BaMn$_{2}$NP in Cmcm, at 10 GPa by hybrid DFT (HSE06) (remark: not the ground state) → theoretical energy band gap 0.00 eV
iron zinc lead oxide (FeZnPb$_{2}$O$_{6}$) in R3, -1.5% strain applied along the [0001] axis by DFT (PBEsol) → volume 12.3 Å³ per atom
Fe-Mn-Ga compound Fe$_{4}$MnGa$_{5}$ in P4/mmm by DFT (r2SCAN) (remark: doubtful: it includes the strain energy of another functional's geometry) → E$_{form}$ 0.08 eV/atom
copper fluoride (CuF$_{3}$) in C2/m by PBEsol+D3 → theoretical energy band gap 0.63 eV
Ta-Cr-Rh compound Ta$_{3}$Cr$_{2}$Rh in P4/mmm, fixed Ta$_{3}$Mo$_{2}$Rh cell by MS-PBEl → electronic DOS in a window of about ±0.2 eV centered on the Fermi energy 0.675 states/eV per atom
Nb-Ir-Cu-Al compound NbIrCuAl in P$\bar{4}$3m by DFT-LDA (remark: doubtful: it includes the strain energy of another functional's geometry) → total energy with respect to the F$\bar{4}$3m-ordered phase 102.8 meV/atom
manganese tin selenide (Mn$_{2}$SnSe$_{4}$) in I$\bar{4}$2m, fixed Mn$_{2}$GeSe$_{4}$ cell by DD-r²SCANH → theoretical energy band gap 1.51 eV
yttrium scandium germanide (YSc$_{2}$Ge$_{4}$) in Immm, fixed YSc$_{2}$Si$_{4}$ cell by DFT (r2SCAN) → compression modulus 122 GPa
GaAlPSb in P-4m2 by TASK → theoretical energy band gap 1.27 eV
C$_{6}$H$_{6}$S$_{6}$ in P2$_{1}$/c, +2.4% strain applied along the [010] axis by r²SCAN+D4 (remark: doubtful) → harmonic average of the effective mass of holes over crystal directions 3.669 mₑ
cesium barium hydride (CsBaH$_{3}$) in Pm$\bar{3}$m by SevenNet-0 (machine-learned potential) (remark: without LO-TO splitting) → ω$_{max}$(Γ) 699 cm^-1
Mn-Fe-Ni compound MnFe$_{2}$Ni in P4/mmm, ε$_{biax}$ = +1.6% in the (001) plane, all other strains zero by OFR2 (remark: doubtful) → magnetic moment 0.79 μB per atom